ZrS2 (R-3m), at 0.5 GPa
functional: rev-vdW-DF2
computed energy band gap: 0.62 eV
observed: ZrS2 (P-3m1) at ambient pressure: band gap 1.82 eV

Pt5Ag4 (I4/mmm)
functional: hybrid DFT (HSE06)
enthalpy of formation: 0.00 eV atom⁻¹

tetragonal CdNi2Si2 (I4/mmm, no. 139)
functional: TM
mean atomic volume: 14.0 A^3/atom

trigonal Ta2VPd9 (P-3m1, no. 164)
functional: hybrid DFT (HSE06)
mean atomic volume: 15.1 A^3/atom

cubic HfPtZn2 (Fm-3m, no. 225)
functional: LAK
density of states within about 0.2 eV of the Fermi energy: 0.329 states/eV per atom
Fermi-surface average of vF: 4.381 10⁵ m/s

NiAl7 (Fm-3m)
functional: hybrid DFT (HSE06)
computed energy band gap: 0.00 eV

tetragonal SrLaS2F (P4/nmm, no. 129)
functional: r²SCAN+SOC
computed minimum direct band gap: 0.663 eV

tetragonal KCdF2Br (P4/mmm, no. 123)
functional: hybrid DFT (HSE06)
electron effective mass m*: 0.36 mₑ

monoclinic ordered MgBr0.25Cl0.25I1.5 (Cm, no. 8)
functional: rVV10
directional harmonic mean hole mass ⟨1/mh*⟩⁻¹: 0.654 mₑ
GH: 9.99 GPa
VRH Young's modulus: 25.53 GPa
maximum zone-centre vibrational frequency of the computational cell: 262.4 cm^-1
mixing energy relative to Mg2BrI3 and Mg2ClI3 in the Pm structure: 0.030 meV/atom
Poisson's ratio (Voigt–Reuss–Hill average): 0.278

orthorhombic MgGeZn2S2O2 (Pmm2, no. 25)
functional: MACE-MPA-0 (machine-learned potential)
enthalpy of formation: -1.16 eV atom⁻¹

tetragonal GaAl2PAs2 (I-4m2, no. 119)
functional: DFT-PBEsol
bulk modulus B: 76 GPa

rhombohedral BaMgTl2Cl6 (R-3, no. 148)
functional: hybrid DFT (HSE06)
mean atomic volume: 31.5 A^3/atom

CdI2-type SiS2 (P-3m1), at 3 GPa
functional: DD-RSH-CAM
computed minimum direct band gap: 3.005 eV

orthorhombic CsCuSe (Cmcm, no. 63)
functional: DFT-PBEsol
static dielectric constant: 7.9

tetragonal CrRh4 (I4/m, no. 87)
functional: r²SCAN+SOC
density of states within about 0.2 eV of the Fermi energy: 0.964 states/eV per atom
highest spin moment of any atom: 2.914 Bohr magnetons
highest atom-resolved orbital moment mL in absolute value: 0.025 Bohr magnetons

trigonal ordered GaP0.5As0.5 (P3m1, no. 156), +1% biaxial strain parallel to (0001)
functional: hybrid DFT (HSE06)
computed minimum direct band gap: 1.534 eV
observed: GaP0.5As0.5 (alloy, F-43m): smallest direct gap 2.04 eV (polycrystal, 1e+17 carriers per cm³, 300 K, electroreflectance)